DFT results

Within mBEEF, a (100)-oriented surface of Cd₅S₃SeTe (No. 44) (8.5 Å thick film) is found to have an electron affinity of 4.18 eV. A (101̄0)-oriented slab of Li₃YAs₂ (thickness: approx. 11 Å, indexing: ordered cell, substitution: Ag for outermost Li) was studied in optB86b-vdW, where its electron affinity equals 4.85 eV. A (112̄0)-oriented surface of RbZnP (No. 194) (4.1 Å thick film) was studied in DFT (r2SCAN), where its electron affinity equals 1.37 eV. A 2D sheet of ZrSn₄S₂Se₈ (No. 8) (2 ML) was studied in rVV10, where its electron affinity equals 5.83 eV.